LDA on r2SCAN+rVV10 geometries run on free-standing slab model of the anatase (I41/amd) TiO2 (112) surface containing 2 cation layers, adsorbate-free (remark: not checked against measurements; the film left that phase as it relaxed, and what it became depends on the search; these methods wrongly put other TiO2 phases below rutile) finished: excess energy over the rutile-type (P42/mnm) bulk crystal = 731.4 meV per cation